Simulation summary

1. bare Al(111) substrate, ordered monolayer of the carboxylic acid C19H38O2 (R-COOH → RCOO* + ½ H2, R = octadecyl), 3.63 molecules per square nanometre, with 1 in the computational cell: r2SCAN+rVV10 on rev-vdW-DF2 geometries (remark: this kind of calculation missed its lab check; such changes were mostly too negative; a thicker slab binds a little more weakly) change in work function on coating -1.79 eV
2. titanium silicocarbide (P6₃/mmc, #194), Sc diffusing by the vacancy mechanism, on the Si sublattice, in a pair with one Si vacancy: DFT-r2SCAN Bader charge of Sc (at the transition state) 0.83 e, magnetic moment of Sc (at the transition state) 0 μB, relaxation volume (at the transition state) 8.0 Å³, shortest Sc-Ti distance (at the transition state) 2.52 Å, shortest Sc-Si distance (at the transition state) 2.62 Å, shortest Sc-C distance (at the transition state) 3.22 Å
3. clean InP(110) slab, C atom (bonded to 3 H and Si; one of 6 alike) of intact adsorbed SiMe3(NHSiMe3), adsorption density 0.68 nm⁻²: PBEsol ΔSCF on r2SCAN+rVV10 geometries (remark: its lab check passed, but had no case like this) core-level C 1s binding energy (from the vacuum level of the adsorbate-free surface, calibrated to one measured line) 289.62 eV
4. amorphous InGaZnO4 of low density (5.24 g/cm³), O atom (of a hydroxyl; neighbours Zn at 1.96 Å (which has 4 O), In at 2.13 Å (5 O); H at 0.966 Å; 0.97 Å from the defect) at interstitial H (charge +1; as a hydroxyl; nearest metals Zn at 2.5 Å, In at 2.7 Å, Ga at 3.2 Å, Ga at 3.4 Å and Zn at 3.5 Å), 1 eV broadening, energy scale calibrated to ZnO's measured peak: r2SCAN with half a core hole (remark: such values missed their lab check; a learned potential made the glass) onset of the O K-edge absorption (where the cross-section reaches 0.25 Mb) 533.56 eV, centroid of the O K-edge absorption (over 528 to 548 eV) 540.09 eV, peak energy of the O K-edge absorption (1st of 4 peaks) 536.5 eV, peak energy of the O K-edge absorption (2nd of 4 peaks) 539.4 eV, peak energy of the O K-edge absorption (3rd of 4 peaks) 542.5 eV, peak energy of the O K-edge absorption (4th of 4 peaks) 545.4 eV
5. amorphous In-Zn oxide (In:Zn = 1:3), O atom (bonded to 2 In and 2 Zn; 2.59 Å from the defect) at an O vacancy holding one H (charge -1; as H on metal; the missing O was bonded to 1 In and 3 Zn; nearest metals In at 1.5 Å, Zn at 1.8 Å, Zn at 1.9 Å, Zn at 2.2 Å and In at 3.3 Å): LAK on r2SCAN geometries (remark: such values missed their lab check; a learned potential made the glass; it may ionize in a larger cell; metals trap two of the electrons, and in HSE06 such forms are almost never as stable as charge +1; the sign means little, as η is near 1) quadrupole coupling C_Q of ¹⁷O -1.79 MHz
6. MgO (Fm-3m), Fe on Mg's site, charge -1, spin 3/2, about D2h symmetry, nucleus: Mg with 6 O at 2.00 to 2.11 Å, 4.22 Å from the atom with the most spin, mean of 4 alike: r2SCAN on HSE06 geometries quadrupole coupling eQVzz/h of ²⁵Mg -5.30 MHz, net spin on the atom (in its Voronoi cell) 0.003 electrons
7. hexagonal lanthanum(III) oxide (P3̄m1, #164), H in an interstitial position adjacent to Zr replacing La (Hᵢ–Zr_La), charge +2, C1 symmetry, local vibrational mode: the 2nd highest of 3 found about its light atoms, a bend or wag of H across its bond to O: RPBE at r2SCAN's lattice (remark: the structure may be metastable in r2SCAN; further local modes may be missing) harmonic wavenumber 1071 cm-1
8. Pt_Ti in a-Ti₄₂Si₈N₅₀, unweighted average over sites: DFT-r2SCAN (remark: not checked against measurements; a learned potential made the glass; some hops don't start from their lowest state; some hops differ from the host atom's; only 2 sites gave a value; sites were chosen for an easy hop of the host's atom) binding energy to a neighbouring Ti vacancy (positive if they attract) -0.33 eV